First-principles data

crystal & symmetry & case & method & remark & result \\
\hline
Ti2CN & I4_1/amd & migration of the hydrogen interstitial, at the highest saddle for diffusion in three dimensions, H next to 2 C and 4 Ti and 2 N & r2SCAN & - & vibrational quantum of H for the lower of two modes orthogonal to the reaction coordinate (rigid host) 109 meV; higher vibrational energy ħω of H perpendicular to the migration path (host atoms fixed) 237 meV \\
W2C & P-31m & H(i), another low-energy site, H with 6 W and 2 C neighbors, 2.10 Å from the nearest ideal W lattice position & r2SCAN & - & H LVM energy (lowest of 3 modes, fixed host) 33 meV; H LVM energy (middle of 3 modes, fixed host) 33 meV; highest H vibrational frequency ħω in the rigid-lattice approximation 129 meV \\
Co & P6_3/mmc & H(i), FM, lowest-energy site, H coordinated by 6 Co & RPBE & - & H LVM energy (lowest of 3 modes, fixed host) 106 meV; H LVM energy (middle of 3 modes, fixed host) 113 meV; highest H vibrational frequency ħω in the rigid-lattice approximation 113 meV \\
TiAlN2 & I4_1/amd & one H atom captured by the Al monovacancy, H neighboring 1 N, after a single Ti hop from its own site to one normally held by Al & r2SCAN & - & H LVM energy (lowest of 3 modes, fixed host) 103 meV; H LVM energy (middle of 3 modes, fixed host) 104 meV; highest H vibrational frequency ħω in the rigid-lattice approximation 399 meV \\
V2N & P-31m & interstitial H, another low site, H next to 6 V and 2 N, 1.96 Å from the nearest ideal V site & r2SCAN & - & H LVM energy (lowest of 3 modes, fixed host) 101 meV; H LVM energy (middle of 3 modes, fixed host) 101 meV; highest H vibrational frequency ħω in the rigid-lattice approximation 170 meV \\
Ni3Al & Pm-3m & H trapped at a vacancy of Al, H next to 5 Ni, one Ni atom moved from its own site to a site of Al & r2SCAN & run without spin, though r2SCAN would give the crystal moments & H LVM energy (lowest of 3 modes, fixed host) 83 meV; H LVM energy (middle of 3 modes, fixed host) 116 meV; highest H vibrational frequency ħω in the rigid-lattice approximation 117 meV \\
Ta2C & P-3m1 & H(i), another low-energy site, H with 6 Ta and 2 C neighbors, 2.17 Å from the nearest ideal Ta lattice position & r2SCAN & - & H LVM energy (lowest of 3 modes, fixed host) 80 meV; H LVM energy (middle of 3 modes, fixed host) 80 meV; highest H vibrational frequency ħω in the rigid-lattice approximation 142 meV \\
Ti2AlN & P6_3/mmc & H(i), another low-energy site, H coordinated by 3 Ti, 3 Al and 1 N, 2.03 Å from the nearest ideal Ti lattice site & r2SCAN & - & H LVM energy (lowest of 3 modes, fixed host) 100 meV; H LVM energy (middle of 3 modes, fixed host) 100 meV; highest H vibrational frequency ħω in the rigid-lattice approximation 140 meV \\
RuAl & Pm-3m & H(i), ground-state configuration, H adjacent to 2 Ru and 2 Al & r2SCAN & - & H LVM energy (lowest of 3 modes, fixed host) 132 meV; H LVM energy (middle of 3 modes, fixed host) 134 meV; highest H vibrational frequency ħω in the rigid-lattice approximation 227 meV \\
Mo3Si & Pm-3n & one H atom captured by the Si monovacancy, H adjacent to 3 Mo & r2SCAN & - & H LVM energy (lowest of 3 modes, fixed host) 104 meV; H LVM energy (middle of 3 modes, fixed host) 104 meV; highest H vibrational frequency ħω in the rigid-lattice approximation 116 meV \\
PtAl2 & Fm-3m & H trapped at a vacancy of Al, H next to 1 Pt and 1 Al & r2SCAN & - & H LVM energy (lowest of 3 modes, fixed host) 48 meV; H LVM energy (middle of 3 modes, fixed host) 104 meV; highest H vibrational frequency ħω in the rigid-lattice approximation 154 meV \\
TiSi2 & Cmcm & one H atom captured by the Si monovacancy, symmetry-distinct Si site of lowest energy, 3 H–Ti and 3 H–Si contacts & r2SCAN & - & H LVM energy (lowest of 3 modes, fixed host) 89 meV; H LVM energy (middle of 3 modes, fixed host) 97 meV; highest H vibrational frequency ħω in the rigid-lattice approximation 102 meV \\
TaN & P-6m2 & one H atom captured by the Ta monovacancy, H adjacent to 2 Ta and 4 N & r2SCAN & - & H LVM energy (lowest of 3 modes, fixed host) 120 meV; H LVM energy (middle of 3 modes, fixed host) 190 meV; highest H vibrational frequency ħω in the rigid-lattice approximation 234 meV \\
CuAl2 & I4/mcm & H(i), H at its preferred site, with 2 Al in its coordination shell & r2SCAN & - & H LVM energy (lowest of 3 modes, fixed host) 37 meV; H LVM energy (middle of 3 modes, fixed host) 60 meV; highest H vibrational frequency ħω in the rigid-lattice approximation 265 meV \\
Ta2AlC & P6_3/mmc & H(i), another low-energy site, H coordinated by 3 Ta, 3 Al and 1 C, 2.09 Å from the nearest ideal Ta lattice site & r2SCAN & - & H LVM energy (lowest of 3 modes, fixed host) 96 meV; H LVM energy (middle of 3 modes, fixed host) 96 meV; highest H vibrational frequency ħω in the rigid-lattice approximation 138 meV \\
Ni2Al3 & P-3m1 & migration of the hydrogen interstitial, highest saddle point along the three-dimensional migration path, H adjacent to 2 Al and 2 Ni & r2SCAN & - & vibrational quantum of H for the lower of two modes orthogonal to the reaction coordinate (rigid host) 63 meV; higher vibrational energy ħω of H perpendicular to the migration path (host atoms fixed) 245 meV \\
VN & P-6m2 & one H atom captured by the N monovacancy, H adjacent to 6 V and 8 N & r2SCAN & - & H LVM energy (lowest of 3 modes, fixed host) 110 meV; H LVM energy (middle of 3 modes, fixed host) 110 meV; highest H vibrational frequency ħω in the rigid-lattice approximation 122 meV \\
Ru & P6_3/mmc & H(i), H at its preferred site, with 6 Ru in its coordination shell & r2SCAN & - & H LVM energy (lowest of 3 modes, fixed host) 111 meV; H LVM energy (middle of 3 modes, fixed host) 124 meV; highest H vibrational frequency ħω in the rigid-lattice approximation 124 meV \\
IrO2 & P4_2/mnm & H(i), H at its preferred site, with 1 O in its coordination shell & r2SCAN & - & H LVM energy (lowest of 3 modes, fixed host) 122 meV; H LVM energy (middle of 3 modes, fixed host) 141 meV; highest H vibrational frequency ħω in the rigid-lattice approximation 390 meV \\
NiAl & Pm-3m & one H atom captured by the Al monovacancy, H coordinated by 2 Ni and 2 Al, one Ni atom displaced from its own site onto the Al sublattice & r2SCAN & - & H LVM energy (lowest of 3 modes, fixed host) 107 meV; H LVM energy (middle of 3 modes, fixed host) 145 meV; highest H vibrational frequency ħω in the rigid-lattice approximation 157 meV \\
V2AlC & P6_3/mmc & migration of the hydrogen interstitial, highest-energy TS for 3D migration, H neighbors: 1 C & r2SCAN & - & vibrational quantum of H for the lower of two modes orthogonal to the reaction coordinate (rigid host) 244 meV; higher vibrational energy ħω of H perpendicular to the migration path (host atoms fixed) 288 meV \\
TiSi & Pnma & H(i), ground-state configuration, H adjacent to 4 Ti and 4 Si & r2SCAN & - & H LVM energy (lowest of 3 modes, fixed host) 101 meV; H LVM energy (middle of 3 modes, fixed host) 117 meV; highest H vibrational frequency ħω in the rigid-lattice approximation 131 meV \\
Ir & Fm-3m & migration of the hydrogen interstitial, highest-energy TS for 3D migration, H neighbors: 3 Ir & r2SCAN & - & vibrational quantum of H for the lower of two modes orthogonal to the reaction coordinate (rigid host) 212 meV; higher vibrational energy ħω of H perpendicular to the migration path (host atoms fixed) 212 meV \\
Hf & P6_3/mmc & H–vacancy complex, H adjacent to 3 Hf & r2SCAN & - & H LVM energy (lowest of 3 modes, fixed host) 94 meV; H LVM energy (middle of 3 modes, fixed host) 128 meV; highest H vibrational frequency ħω in the rigid-lattice approximation 180 meV \\